First-principles data

crystal & space group & theory & remark & result & measured \\
\hline
CsLiTe & P-6m2, No. 187 & PBEsol+D3 & - & calculated bandgap energy 1.98 eV & - \\
spinel magnesium indium oxide & Fd-3m, No. 227 & r²SCAN & - & D$_{calc}$ 5.902 g/cc; average nearest-neighbor distance 2.074 Å; a 8.944 Å; ⟨d$_{NN}$⟩ (Mg site, 4-fold coordination) 2.031 Å & a = 8.83 Å (H1_1 (spinel type), diffraction) \\
TaGeSi & F222 & PBEsol & - & λ$_{ep}$ 0.464; electron mean free path at 300 K 6.075 nm & - \\
Ba$_3$GaO$_4$F & I4/mcm, No. 140 & r²SCAN & doubtful & electron effective mass m* 0.43 mₑ & - \\